compound; space group; system; functional; remark; result; lab value
Li2Ba2BiSb; Imma; +2% biaxial strain in the (001) plane, other dimensions held; DFT-PBEsol; -; theoretical smallest direct gap 0.263 eV; -
Sn2SiGe2; R3m; +2.4% biaxial strain in the (0001) plane; revTPSS; -; volume 28.0 Å³ per atom; -
PdAuP2; P-3m1; at 2 GPa; r2SCAN+rVV10; -; volume 16.6 Å³ per atom; -
Mg2AlBiO6; R3; -0.8% biaxial strain in the (0001) plane; HSEsol; -; theoretical smallest direct gap 3.325 eV; -
Ag2PbSiO4; I-4; -; DFT (r2SCAN); -; volume 14.4 Å³ per atom; -
C10H10Ru; Pnma; +3% shear strain between [100] and [001]; r2SCAN50; -; theoretical band gap 8.44 eV; -
CrB-type YGe; -; -; DFT (r2SCAN); -; bulk modulus 84 GPa; -
Rh4Co5; I4/mmm; -; PET-OMat-S (machine-learned potential); -; volume 12.4 Å³ per atom; -
C5H5BO4; P2_1/c; +2.4% biaxial strain in the (001) plane; HSE06+D3(BJ); -; "theoretical smallest direct gap 3.761 eV; hole mass (harmonic mean over directions) 2.828 m_e"; -
HfZrIr2Co2In2; P-4m2; -1.6% biaxial strain in the (001) plane; DFT (r2SCAN); -; magnetic moment 0.26 μB per atom; -
Ba2ZnGa; Imm2; -; DFT (LDA); doubtful; density of states within about 0.2 eV of the Fermi level 0.655 states/eV per atom; -
NiAg; Pmma; -; hybrid DFT (HSE06); doubtful: it includes the strain energy of another functional's geometry; formation energy 0.15 eV per atom; -
NbMnPd6; P4/mmm; -; DFT (LDA); doubtful: it includes the strain energy of another functional's geometry; formation energy -0.30 eV per atom; -
TiNbAl6; Cmme; at 4 GPa; DFT (r2SCAN); -; density of states within about 0.4 eV of the Fermi level 0.282 states/eV per atom; -
RbMgP; P4/nmm; -; hybrid DFT (HSE06); -; "density 2.907 g/cm³; mean distance to the nearest neighbour 2.921 Å; lattice constant a 4.489 Å; lattice constant c 7.980 Å; mean distance from the P site to its 4 nearest neighbours 2.637 Å"; -
ethanedinitrile; Pbca; -; DFT (LDA); doubtful: the cell may not be fully relaxed; hole mass (harmonic mean over directions) 3.572 m_e; -
BaHgGe; P6_3/mmc; -; SevenNet-0 (machine-learned potential); -; bulk modulus 34 GPa; -
PbGe3; P-4m2; +0.5% biaxial strain in the (110) plane; WC; -; volume 27.1 Å³ per atom; -
Rb2CdPbTe4; P4/nbm; -; DFT-PBEsol; -; theoretical band gap 0.00 eV; -
1T-platinum(IV) sulfide; -; +1% biaxial strain in the (10-10) plane; HSE06+D3; -; theoretical band gap 1.36 eV; unstrained PtS2 (P-3m1): band gap 0.95 eV
ZrNbGaC; P-6m2; -; DFT-PBEsol; -; volume 15.2 Å³ per atom; -
molybdenum diphosphide; Pa-3; -; MACE-MPA-0 (machine-learned potential); -; volume 18.1 Å³ per atom; -
wurtzite mercuric telluride; -; -; AM05; -; bulk modulus 41 GPa; HgTe (F-43m): bulk modulus 43.7 GPa (single crystal, 290 K, from measured single-crystal stiffnesses)
Sc5AgAu4; P4/mmm; -; PET-OMat-S (machine-learned potential); -; "shear modulus (Hill average) 24.78 GPa; Young's modulus (Hill average) 68.39 GPa; elastic constant C11 109.3 GPa; elastic constant C12 88.35 GPa; elastic constant C13 87.74 GPa; elastic constant C33 108.7 GPa"; -